Calculations on In2Ga4ScAlS12 (P1) with MACE-MPA-0 (machine-learned potential) (remark: doubtful: it relaxed to a cell whose proportions differ from the given one's by over 8%; without LO-TO splitting) yield a highest optical phonon frequency at Γ of 373 1/cm.
With AM05, we obtain for brannerite-type cadmium metavanadate (C2/m) ((010) biaxial strain, ε = +1%) a harmonic average of the effective mass of holes over crystal directions of 1.150 m₀, an energy relative to the unstrained structure of 0.976 meV atom⁻¹ and a mean in-plane stress (negative in compression) of 1.276 GPa.
Calculations on orthorhombic Ge3Si7 (Imm2) with DFT (PBE) (remark: doubtful: it includes the strain energy of another functional's geometry) yield a ΔHf of 0.02 eV atom⁻¹.
Calculations on tetragonal mercury indium aluminum telluride (HgInAlTe4) (I-4) (under uniaxial strain of -1.2% in the [110] direction) with MACE-MPA-0 (machine-learned potential) yield an energy relative to the unstrained structure of 0.601 meV atom⁻¹ and a σ (uniaxial, tension positive) of -0.461 GPa.
Calculations on rhombohedral Ba2CuO2Cl (R-3m) ((0001) biaxial strain, ε = -1%) with DFT (PBEsol) (remark: without LO-TO splitting) yield a highest optical phonon frequency at Γ of 647 1/cm.
With DFT (PBE), we obtain for Mg3InGaO6 (R3m) (remark: doubtful) a harmonic average of the effective mass of holes over crystal directions of 2.295 m₀.
Calculations on trigonal Ga2TeSe (P3m1) with rev-vdW-DF2 (remark: without LO-TO splitting) yield a highest optical phonon frequency at Γ of 282 1/cm.
With MACE-MPA-0 (machine-learned potential), we obtain for orthorhombic strontium hafnium titanium oxide (Sr2HfTiO6) (Amm2) (under uniaxial strain of +1.2% in the [100] direction) a volume of 13.5 Å^3/atom.